First-principles data

Formula; Symmetry; Method; Remark; Alloy formation enthalpy from the P-6m2 parent compounds Fe2GeSi and Fe2SnSi [meV atom⁻¹]
Fe6SnGe2Si3; No. 156; WC; doubtful: it includes the strain energy of another functional's geometry; 3.147